First-principles data

At the LDA level, the (100) surface plane of Hf2PdGe2 in P4/mbm (6.5-Å-thick slab) shows a work function φ of 3.98 eV.
According to PBEsol, a (110) slab of ScAuAg (slab thickness of about 7 Å) has a work function φ of 4.18 eV.
At the r2SCAN level, a neutral O interstitial in Cr in Im-3m (32-atom cell) shows a largest host-atom relaxation distance of 0.221 angstrom.
At the HSE06 level, a neutral Pt vacancy in CaLaPt4 in F-43m (24-atom cell, from the pure elements) (remark: doubtful: it includes the strain energy of another functional's geometry) shows a ΔE_f of 2.69 eV.
At the PBEsol level, a (001) slab of RbAgS3 (≈10-Å-thick layer with the outermost S substituted by Se, indices in the ordered crystal's lattice basis) shows an average nearest-neighbor distance of 2.414 angstrom, an out-of-plane distance between the outermost atoms of 9.892 angstrom and a first-neighbor distance from a substitutional site to the film's host atoms of 2.238 angstrom.
According to PBEsol, MgZn2Te3 in Cmc21 has a V/N of 29.7 Å³/atom.
At the HSE06 level, 2H-MoTe2 in P63/mmc shows a theoretical widest gap in the density of states around E_F of 1.119 eV and a theoretical energy separation between the highest filled and lowest empty states of 1.119 eV. As measured, it has a band gap of 1.0 eV (2H).
At the HSE06 level, the (10-11) surface plane of omega-phase Ti (15.9-Å-thick slab) shows a mean density of states in a window of roughly ±0.2 eV centred on E_F of 0.617 states/eV per atom.
According to r2SCAN, a neutral Au vacancy (next to 3 Au and 11 Nb) in Nb13Au3 in Amm2 (32-atom cell) has an average displacement of first-nearest-neighbor atoms away from the defect site of -0.040 angstrom and a largest host-atom relaxation distance of 0.128 angstrom.
At the PBEsol level, V11Pt in Immm shows a Θ_D (elastic) of 399.5 K.
According to r2SCAN+SOC, substitutional bromine on the sulfur site in WC-type HfS (sublattice concentration 1/18) has a mean density of states in a window of roughly ±0.4 eV centred on E_F of 0.224 states/eV per atom.
At the r2SCAN level, In4N3As in Cm shows a cell length a of 13.78 angstrom, a lattice parameter b of 3.705 angstrom and a cell parameter along the c axis of 6.462 angstrom.
At the r2SCAN level, substitutional tin on the arsenic site (site 1 of 7) in InAl7As7Sb in Cm (sublattice concentration 1/21) shows a substitution energy of 2.61 eV.
According to r2SCAN, a (10-10) slab of Zr6Ga2Al (≈13-Å-thick layer with the outermost Ga substituted by Si, indices in the ordered crystal's lattice basis) has a work function φ of 3.64 eV.
At the HSE06 level, Na substituting for Pb (next to 2 S, 1 Se and 3 Te) in Pb5SSe2Te2 in Cm (1 in 15) shows a theoretical energy separation between the highest filled and lowest empty states of 0.000 eV.
According to PBEsol, Sn6Te3SeS4 in P1 has a volumetric mass density of 5.551 g/cm^3, an average nearest-neighbor distance of 2.754 angstrom, a cell length a of 7.812 angstrom, a lattice parameter b of 7.879 angstrom, a cell parameter along the c axis of 7.909 angstrom and a mean separation ⟨d⟩ between tellurium and its 5 closest neighbors of 3.089 angstrom.
According to PBEsol+SOC, the (11-20) surface plane of UV2O6 in P-31m (4.9-Å-thick slab) (remark: doubtful) has a theoretical electronic band gap of 0.00 eV.
According to r2SCAN, a neutral manganese antisite on the silver site in MnAgAl2 in P4/mmm (32-site supercell) has an average displacement of first-nearest-neighbor atoms away from the defect site of -0.024 angstrom and a largest host-atom relaxation distance of 0.050 angstrom.
According to SG4, the (111) surface of Ti6Ga2O in Fm-3m (18.5 Å film) has a work function φ of 4.19 eV.
According to r2SCAN, TiAg5 in P4/mmm has a bulk modulus of 109 GPa.
According to SevenNet-0 (machine-learned potential), substitutional nickel on the zinc site in CrPd6Zn in Pmmm (sublattice concentration 1/4) has a substitution energy of 1.58 eV.
At the HSE06 level, IrGaO4 in I41md shows a mean density of states in a window of roughly ±0.4 eV centred on E_F of 0.170 states/eV per atom, a G_H of 109.9 GPa, a Hill Young's modulus E_H of 288.3 GPa, an elastic stiffness c11 of 485.5 GPa, an elastic stiffness c12 of 73.34 GPa and an elastic stiffness c13 of 180.5 GPa.
At the HSE06 level, the (001) surface plane of Ta8Au in I4/mmm (5.1-Å-thick slab) shows a work function φ of 3.71 eV.
At the WC level, substitutional gallium on the silicon site (site 1 of 2) in NbTi2Si2C5 in P3m1 (sublattice concentration 1/8) (remark: doubtful: it includes the strain energy of another functional's geometry) shows a substitution energy of 1.01 eV.
According to LDA, the (11-20) surface plane of MgCd4Se2Te3 in R3m (4.5-Å-thick slab) has an IP of 5.71 eV.
At the PBEsol level, a neutral Se vacancy in Ti3PtSe6 in R-3 (30-atom cell) shows a mean density of states in a window of roughly ±0.4 eV centred on E_F of 0.568 states/eV per atom.
At the r2SCAN-L level, Ti2RhPtAg2Al2 in P-4m2 shows a mean density of states in a window of roughly ±0.4 eV centred on E_F of 0.595 states/eV per atom.
According to PBEsol, LaPSe in Pnma (remark: without LO-TO splitting) has a highest-frequency Γ mode without LO–TO splitting of 351 cm^-1.
At the MACE-MPA-0 (machine-learned potential) level, BiSb3S8 in Cm (remark: doubtful: it includes the strain energy of another functional's geometry) shows an enthalpy of mixing ΔH_mix from the C2/m end members BiS2 and SbS2 of 5.137 meV per atom.
At the HSE06 level, the (100) surface of Fe3Pt4Ni2 in C2/m (7.8 Å film) shows a work function φ of 4.35 eV.
At the r2SCAN level, substitutional germanium on the magnesium site in MgCN2 in R-3m (sublattice concentration 1/13) shows a theoretical widest gap in the density of states around E_F of 3.552 eV and a theoretical energy separation between the highest filled and lowest empty states of 3.552 eV.
At the r2SCAN level, neutral interstitial fluorine in CaAgF4 in C2/c (24-site supercell) shows a largest host-atom relaxation distance of 0.989 angstrom.